First-principles data

compound, symmetry, system, theory, result
nickel boride (Ni2B), I4/mcm, -, isotropic Eliashberg theory in r2SCAN, "Tc (iso. Eliashberg, r2SCAN, incl. any SOC correction) 0.0 K"
hafnium niobium carbide (Hf2Nb2C3), R-3m, spin-orbit: if heavy, "Eliashberg theory (on r2SCAN's linear response, with PBEsol's spin-orbit correction)", "Tc (iso. Eliashberg, r2SCAN, incl. any SOC correction) 0.0 K; Tc (anisotropic Eliashberg, r2SCAN, any SOC correction included) 0.0 K; EPC constant λ 0.32; electron-phonon-coupling-weighted log-average phonon energy 33.3 meV; r2SCAN electronic specific heat coefficient γ, including any spin-orbit correction 5.18 mJ/(mol K²); λ × mean-squared phonon energy from r2SCAN (SOC correction included, if any) 729 meV²"
Ti3SiC2 MAX phase, -, -, isotropic Eliashberg theory in r2SCAN, "Tc (iso. Eliashberg, r2SCAN, incl. any SOC correction) 0.2 K"
Zr2Ti3Si4, P21/c, -, isotropic Eliashberg theory in r2SCAN, "Tc (iso. Eliashberg, r2SCAN, incl. any SOC correction) 0.0 K"